tetragonal Hf1 Mg8 Pb4 Zr3 (space group I4/mmm) / hybrid DFT (HSE06) / calculated band gap 0.00 eV
SrZn2As2, (100) film, about 8 Å thick (on the ordered crystal's own axes) / DFT (LDA) / calculated band gap 0.18 eV
(1 1 0)-oriented tetragonal Cu1 Pd3 Pt2 surface (space group P4/mmm), 5.8 Å thick layer / DFT-PBEsol / calculated band gap 0.00 eV
(1 1 0)-oriented tetragonal Ni1 Zn3 Zr4 surface (space group P4/mmm), 6.9 Å thick layer / HISS / calculated band gap 0.00 eV
(11-20)-oriented trigonal Ag2 Ge2 La1 Sr1 surface (space group P-3m1), 9.1 Å thick layer / hybrid DFT (HSE06) / calculated band gap 0.00 eV
(1 0 1)-oriented tetragonal Mg1 N2 Zr1 surface (space group I4<sub>1</sub>/amd), 16.0 Å thick layer / hybrid DFT (HSE06) / calculated band gap 2.02 eV
W2B3 (space group Imm2), (010) surface, 12.3 Å film / hybrid DFT (HSE06) / calculated band gap 0.00 eV
(1 0 0)-oriented tetragonal Cs2 H4 Ni1 surface (space group I4/mmm), 9.1 Å thick layer / MS0 / calculated band gap 1.32 eV
monoclinic Br6 Cd2 Sn1 (space group C2/m), sheet, 2-layer slab / optB86b-vdW / calculated band gap 2.35 eV
Au1 La1, (001) film, thickness ≈ 9 Å / hybrid DFT (HSE06) / calculated band gap 0.00 eV
(0 1 0)-oriented orthorhombic Ir5 Ta1 surface (space group Cmmm), 5.8 Å thick layer / WC / calculated band gap 0.00 eV
(10-10)-oriented hexagonal Au5 Ba1 surface (space group P6/mmm), 4.0 Å thick layer / HISS / calculated band gap 0.00 eV; vs experimental value: bulk Au5 Ba1 (P6/mmm): band gap = 0 eV (a metal, no gap)
hexagonal Fe3 Ru1 Y2 (space group P6<sub>3</sub>/mmc) / hybrid DFT (HSE06) / calculated band gap 0.00 eV
(1 1 0)-oriented tetragonal Co2 Rh1 Sc3 surface (space group P4/mmm), 8.8 Å thick layer / hybrid DFT (HSE06) / calculated band gap 0.00 eV
HfZrSi4 (space group P-1) / hybrid DFT (HSE06) / calculated band gap 0.00 eV
Zr3FeN (space group Cmcm), (110) surface, 12.5 Å film / DFT (r2SCAN) / calculated band gap 0.00 eV